Computed values

1. trigonal Ti2NbSiC4 (#156), Ge_C (next to 3 Si and 1 Ti), 1 out of 16: GGA-PBEsol electronic DOS in a window of about ±0.4 eV centered on the Fermi energy 0.341 states/eV per atom
2. gamma-Ti3O5, Rh_Ti (site 1 of 2), 1 out of 12: HISS electronic DOS in a window of about ±0.4 eV centered on the Fermi energy 0.136 states/eV per atom
3. A15 Mo3Si (#223), Ti_Si, 1 out of 8: HSE06 electronic DOS in a window of about ±0.4 eV centered on the Fermi energy 0.409 states/eV per atom
4. orthorhombic Co4RbKSe4 (#65): HSE12s electronic DOS in a window of about ±0.4 eV centered on the Fermi energy 0.157 states/eV per atom, spin polarization near the Fermi level -100 %, maximum local spin moment 2.440 μ_B